Calculated properties

Within r2SCAN, an Ir-on-In substitution (Ir_In) in Al3 In1 P4 [P-43m] (ordered phase of the alloy) (remark: this charge state isn't settled) is found to have a Bader charge of the Ir atom (defect charge 0) of -0.13 e and a Bader charge of the Ir atom (defect charge -1) of -0.17 e.